Calculated properties

Within MACE-MPA-0 (machine-learned potential), Na<sub>2</sub>KPO<sub>4</sub> (I-42m, no. 121) is found to have a bulk elastic modulus of 44 GPa.

AgScS<sub>2</sub> (P3m1, no. 156) was studied in DFT-PBEsol, where its bulk elastic modulus equals 80 GPa.

Sc<sub>6</sub>C (P-31m, no. 162) was studied in MACE-MPA-0 (machine-learned potential), where its bulk elastic modulus equals 47 GPa.

Within DFT (LDA), Ir2Pt (P-3m1) is found to have a bulk elastic modulus of 370 GPa.

Within DFT-PBEsol, lutetium orthotantalate (LuTaO<sub>4</sub>) (Cmc2<sub>1</sub>, no. 36) is found to have a bulk elastic modulus of 107 GPa.

Within SevenNet-0+D3(BJ) (machine-learned potential), ZrHf<sub>2</sub>S<sub>4</sub>Se<sub>2</sub> (P-3m1, no. 164) is found to have a bulk elastic modulus of 40 GPa.

Ga<sub>3</sub>Co<sub>4</sub>Ta (I4/mmm, no. 139) was studied in PET-OMat-S (machine-learned potential), where its bulk elastic modulus equals 169 GPa.

Al<sub>6</sub>NbTi (Cmmm, no. 65) was studied in PET-OMAD-S (machine-learned potential), where its bulk elastic modulus equals 108 GPa.

Within GAM, CdGeS2 (P4/mmm) (on the lattice of MgGeS2) is found to have a bulk elastic modulus of 83 GPa.

Within DFT-PBEsol, Rb4KNaLi2Te4 (I-42m) is found to have a bulk elastic modulus of 17 GPa.

Mg2Cd3S5 (I-4m2) was studied in DFT-PBEsol, where its bulk elastic modulus equals 60 GPa.

GaCuSiTe<sub>4</sub> (I-4, no. 82) was studied in DFT (r2SCAN), where its bulk elastic modulus equals 37 GPa.

Within DFT-PBEsol, AlCd<sub>3</sub>Pt<sub>4</sub> (I4/mmm, no. 139) is found to have a bulk elastic modulus of 177 GPa.

Within PET-OMat-S (machine-learned potential), NbTa<sub>2</sub>SiC<sub>4</sub> (P3m1, no. 156) is found to have a bulk elastic modulus of 193 GPa.

RbRhSe2 (R-3m) was studied in DFT-PBEsol, where its bulk elastic modulus equals 59 GPa.

Zn<sub>3</sub>Pd<sub>2</sub>Y (P6/mmm, no. 191) was studied in DFT-PBEsol, where its bulk elastic modulus equals 121 GPa.